DFT results

At the r2SCAN level, the 193Ir Mössbauer spectrum of Al2ZnPdIr2Zr3 (Amm2, No. 38) shows an Ir isomer shift relative to Ir metal of 1.88 mm/s. At the r2SCAN level, FeHf3Si3 (C2/m, No. 12) shows a nearest-neighbour Fe–Si distance of 2.25 Å, a nearest-neighbour Si–Si distance of 2.40 Å and a nearest-neighbour Hf–Si distance of 2.68 Å. According to r2SCAN, cobalt monogermanide (C2/m, No. 12) has an average volume per atom of 12.2 Å³/atom. At the r2SCAN level, In2ZnSr5 (Pbam, No. 55) shows a magnitude of e²qQ/h at the In site of 177 MHz and a highest nuclear quadrupole resonance frequency of indium of 27.9 MHz. At the r2SCAN level, Pd15YSb4 (P4/mmm, No. 123) shows an occupation n_4d per Y atom of 2.0, an occupied Y 4d band centre relative to E_F of -3.09 eV, an occupation n_4d per Pd atom of 9.4, an occupied Pd 4d band centre relative to E_F of -3.08 eV, an occupation n_5s per Sb atom of 1.6 and an occupied Sb 5s band centre relative to E_F of -10.12 eV. At the HSE06 level, NiTlRb2F6 (R-3, No. 148) shows a calculated min. direct gap of 2.31 eV and a calculated band-gap energy (incl. SOC) of 1.61 eV. At the r2SCAN level, Al3InAu4Ca2 (P-4m2, No. 115) shows an elastic stiffness constant C11 of 119 GPa, an elastic stiffness constant C12 of 53.3 GPa, an elastic stiffness constant C13 of 75.0 GPa, an elastic stiffness constant C33 of 130 GPa, an elastic stiffness constant C44 of 23.4 GPa and an elastic stiffness constant C66 of 22.5 GPa. At the r²SCAN+rVV10 level, TaTi3Te8 (R-3m, No. 166) shows a bare Drude plasma energy of 2.48 eV, a minimum Drude plasma frequency over polarization directions of 0.79 eV, a lowest plasmon energy ħω_pl of 17.61 eV, a solar absorptance α_s (opaque) of 57 %, a T_lum (film thickness 10 nm) of 51 % and a width of the photon-energy range with hyperbolic dispersion of 0.24 eV. According to r²SCAN+U, Bi4Co6O19 (R3) has a Bi 6s partial density of states at the Fermi level per eV per Bi atom of 0.13, a Bi 6p partial density of states at the Fermi level per eV per Bi atom of 0.016, a Co 3d partial density of states at the Fermi level per eV per Co atom of 0.19 and an O 2p partial density of states at the Fermi level per eV per O atom of 0.22. According to r2SCAN, Pt2Pd4Mg (C2/m, No. 12) has a spectral reflectance R(λ) at 450 nm of 64 %, a spectral reflectance R(λ) at 550 nm of 69 %, a spectral reflectance R(λ) at 633 nm of 72 % and a spectral reflectance R(λ) at 650 nm of 72 %. At the r2SCAN level, PaLiKS3 (Cmcm, No. 63) shows an average Bader charge of K of 0.85 e, an average Bader charge of Li of 0.87 e, an average Bader charge of Pa of 2.23 e and an average Bader charge of S of -1.31 e. At the r2SCAN level, AuRu3Y4 (P4/mmm, No. 123) shows a L* of 75, an a* value of 6, a CIE b* of 6 and a CIELAB chroma C* of 8. At the r²SCAN+rVV10 shifted to the HSE06 gap level, C30H22N2 (P-1, No. 2) shows a calculated excess of the optical onset over the energy gap of 0.06 eV, a photon energy hν at the 10 per micron onset of direct absorption of 2.90 eV, an absorption coefficient at 589 nm from direct transitions of 0.00 per μm and an ideal PCE at 0.5 μm absorber thickness (direct transitions only) of 5.7 %. According to r²SCAN+rVV10, YCBr (C2/m) has an interband ε_2 at 0.5 eV of 7.0, an interband ε_2 at 0.75 eV of 1.9, an interband ε_2 at 1 eV of 1.0, an interband ε_2 at 1.25 eV of 0.79, an interband ε_2 at 1.5 eV of 0.60 and an interband ε_2 at 2 eV of 0.28. At the r²SCAN+rVV10 shifted to the HSE06 gap level, Cs2TcBr5Cl (I4mm) shows a photon energy hν at the 1 per micron onset of direct absorption of 2.98 eV, a calculated excess of the optical onset over the energy gap of 0.20 eV, a photon energy hν at the 10 per micron onset of direct absorption of 3.04 eV, an absorption coefficient at 589 nm from direct transitions of 0.00 per μm and an ideal PCE at 0.5 μm absorber thickness (direct transitions only) of 5.0 %. According to r2SCAN, Cu2Rh4Sr3 (C2/m, No. 12) has a normalized volume derivative of the magnetic moment, (V/M)(dM/dV) of 2.01 and a bulk modulus (K) of 76.6 GPa. At the r2SCAN level, Zr2CO (R-3m, No. 166) shows an average Bader charge of Zr of 1.88 e, an average Bader charge of C of -2.24 e and an average Bader charge of O of -1.52 e. At the r²SCAN+rVV10 level, C18H12CuS12 (P-1, No. 2) shows a nearest-neighbour C–H distance of 1.09 Å, a nearest-neighbour C–C distance of 1.35 Å, a nearest-neighbour C–S distance of 1.71 Å and a nearest-neighbour Cu–S distance of 2.28 Å. At the r2SCAN level, LiCuNp2O2Te2 (P-4m2) shows a size of the spin moment per neptunium atom with spin-orbit interaction included of 3.21 μB. According to r2SCAN, AlCo2Ho6 (Immm, No. 71) has a N(E_F) of 0.63 per eV per atom. At the r2SCAN level, Ga2ZnCa4 (R-3m, No. 166) shows a (ρλ)_max (worst transport axis) of 27.3 ×10⁻¹⁶ Ω m² and a spin polarisation of the current of -4 %. At the HSE06 level, chromium(II) chloride (Pnnm, No. 58) shows a calculated bandgap energy of 3.53 eV. According to r2SCAN, SrNi3Au2 (P6/mmm) has a calculated band-gap energy (incl. SOC) of 0.00 eV. According to r²SCAN + spin-orbit coupling, Rb4H2BrCl (P2/m, No. 10) has a r2SCAN+SOC band gap of 3.82 eV.